Calculated properties

formula & system & theory & remark & BE(Rh 3d5/2) relative to the Fermi edge with single-line experimental calibration [eV] & ΔBE(Rh 3d5/2) vs. the substrate peak [eV] \\
\hline
bare Rh(111) & surface Rh atom (bonded to 9 Rh, and to O of the adsorbate; 0.1 Å above the adsorbate-free surface's top heavy atom; one of 3 alike) beside reacted N2O (split into N2 (on Rh) and O (on Rh)), coverage 1.01 per nm² & PBEsol ΔSCF on r²SCAN+rVV10 geometries & other products may be lower & 307.08 & -0.14 \\